Computed values

crystal & system & theory & mean bond length at Ca sites [Å] \\
\hline
wurtzite GaN alloyed with Ca and Hf at 8.33% and 8.33% of the cation sites, respectively & (0001) film, +2% epitaxial strain, one Ga40Ca4Hf4N48 SQS supercell & r2SCAN+rVV10 & 2.289 \\